Calculations on rhombohedral In3GaAl3P7 (#160) with BEEF-vdW yield a theoretical smallest direct gap of 1.213 eV. With SCAN, we obtain for orthorhombic strontium scandate (#40) a theoretical smallest direct gap of 4.023 eV. Calculations on trigonal Mg5ZnSe3Te3 (#156) (-0.75% biaxial strain parallel to (11-20)) with HLE17 yield a theoretical smallest direct gap of 2.553 eV. Calculations on orthorhombic CFN (#44) with HSE06+D3 yield a theoretical smallest direct gap of 7.849 eV and a harmonic average of the effective mass of holes over crystal directions of 4.501 mₑ. Calculations on BaCaSn2O6 (R32) with TASK yield a theoretical smallest direct gap of 3.251 eV. Calculations on HfBr2I2 (Cmmm) with HSEsol yield a theoretical smallest direct gap of 1.901 eV. With hybrid DFT (HSE06), we obtain for As3InS6 (Cmc21) a theoretical smallest direct gap of 1.883 eV. With GW (G0W0@r2SCAN), we obtain for Ca2HfTiO6 (I4/m) (at 6 GPa) a theoretical smallest direct gap of 4.990 eV.